Simulation summary

compound & space group & system & theory & result \\
\hline
Y$_5$Si$_3$ & P6$_3$/mcm, No. 193 & lead substituting for yttrium (8-fold site), substituted fraction x = 1/30 & r2SCAN meta-GGA & unit-cell parameter a 8.480 angstrom; c-axis lattice parameter 6.358 angstrom; doped-site bond distance d$_{avg}$, averaged over the 8 nearest neighbours 3.137 angstrom; change in cell volume per atom -0.069 % \\
NaGaGeS4 & I-4 & Fe substituting for Ge, 1 in 4 & HSE06 hybrid DFT & unit-cell parameter a 6.242 angstrom; c-axis lattice parameter 8.697 angstrom; doped-site bond distance d$_{avg}$, averaged over the 4 nearest neighbours 2.212 angstrom; change in cell volume per atom -1.648 % \\
Sr$_6$N$_2$OF$_3$ & C2/m, No. 12 & - & DFT (PBEsol) & unit-cell parameter a 6.421 angstrom; b 11.14 angstrom; c-axis lattice parameter 6.458 angstrom; crystallographic density D$_x$ 4.772 g/cm3; nearest-neighbor distance averaged over all atoms 2.571 angstrom; β (conventional cell) 109.3 deg \\
Sb4S2SeTe3 & P1 & Br substituting for Se, 1 in 4 & rVV10 & unit-cell parameter a 4.244 angstrom; b 7.370 angstrom; c-axis lattice parameter 10.12 angstrom; doped-site bond distance d$_{avg}$, averaged over the 6 nearest neighbours 3.298 angstrom; change in cell volume per atom 2.125 % \\
HfPt$_3$Pd$_4$ & C2/m, No. 12 & manganese substituting for hafnium, substituted fraction x = 1/4 & r2SCAN meta-GGA & unit-cell parameter a 16.25 angstrom; b 3.995 angstrom; c-axis lattice parameter 3.911 angstrom; doped-site bond distance d$_{avg}$, averaged over the 12 nearest neighbours 2.774 angstrom; change in cell volume per atom -0.881 % \\
Sn$_2$Ge$_2$Si$_3$ & Cm, No. 8 & gallium substituting for silicon (site 4 of 6), substituted fraction x = 1/18 & r2SCAN meta-GGA & unit-cell parameter a 7.147 angstrom; b 4.125 angstrom; c-axis lattice parameter 23.75 angstrom; doped-site bond distance d$_{avg}$, averaged over the 4 nearest neighbours 2.483 angstrom; change in cell volume per atom 0.148 % \\
Mg3N2 & Ia-3 & In substituting for Mg, 1 in 24 & r2SCAN meta-GGA & unit-cell parameter a 9.979 angstrom; doped-site bond distance d$_{avg}$, averaged over the 4 nearest neighbours 2.245 angstrom; change in cell volume per atom 1.878 % \\
PdSe2 & Pa-3 & Re substituting for Pd, 1 in 8 & r2SCAN meta-GGA & unit-cell parameter a 6.205 angstrom; doped-site bond distance d$_{avg}$, averaged over the 6 nearest neighbours 2.490 angstrom; change in cell volume per atom -1.506 % \\
RbNbOBr4 & C2 & K substituting for Rb, 1 in 4 & r2SCAN+D3(BJ) & unit-cell parameter a 13.19 angstrom; b 4.041 angstrom; c-axis lattice parameter 7.772 angstrom; doped-site bond distance d$_{avg}$, averaged over the 8 nearest neighbours 3.390 angstrom; change in cell volume per atom -0.962 % \\
Y$_2$IrPt$_3$Al$_4$ & P$\bar{4}$m2, No. 115 & indium substituting for aluminum (site 1 of 3), substituted fraction x = 1/16 & r2SCAN meta-GGA & unit-cell parameter a 4.184 angstrom; c-axis lattice parameter 10.44 angstrom; doped-site bond distance d$_{avg}$, averaged over the 4 nearest neighbours 2.663 angstrom; change in cell volume per atom 1.028 % \\
CuCd2GaTe4 & I-42m & - & r2SCAN meta-GGA & unit-cell parameter a 6.257 angstrom; c-axis lattice parameter 12.72 angstrom \\
GaAg$_3$ & Pm$\bar{3}$m, No. 221 & - & r2SCAN meta-GGA & unit-cell parameter a 4.078 angstrom; crystallographic density D$_x$ 9.628 g/cm3; nearest-neighbor distance averaged over all atoms 2.884 angstrom; average nearest-neighbor distance around Ga (CN = 12) 2.884 angstrom \\